Computed values

Crystal, Case, Theory, Remark, Change in slab spin moment due to the molecular overlayer (ferromagnetic state) [μB per molecule]
clean cobalt (0001) surface, "ordered monolayer of the thiol C12H10S (R-SH → RS* + ½ H2, R = biphenyl-4-yl), 3.81 molecules/nm², 2 per cell", rev-vdW-DF2, not checked against measurements; uncertain by about 0.2 μB, -0.6
clean nickel (111) surface, "ordered monolayer of the carboxylic acid C13H10O2 (R-COOH → RCOO* + ½ H2, R = biphenyl-4-yl), 4.81 molecules/nm², 2 per cell", BEEF-vdW on rev-vdW-DF2 geometries, not checked against measurements; uncertain by about 0.2 μB, 0.2